Calculated properties

Formula, Space group, Case, Method, Remark, Result
TiTa6W5, Immm, -, rev-vdW-DF2, -, mean density of states in a window of roughly ±0.4 eV centred on E_F 0.915 states/eV per atom
Fe2Co3Ga, P-3m1, "(10-10) surface, 6.9 Å film", HSE06 hybrid DFT, doubtful: it includes the strain energy of another functional's geometry, surface energy 2.27 J m⁻²
Hf2TaS3Te3, -, "P substituting for Te (site 2 of 3) in a sheet, 1 in 9", r2SCAN-L, -, WF 4.75 eV
Hf2Mo3Cr, R-3m, -, vdW-DF2, -, mean density of states in a window of roughly ±0.4 eV centred on E_F 0.679 states/eV per atom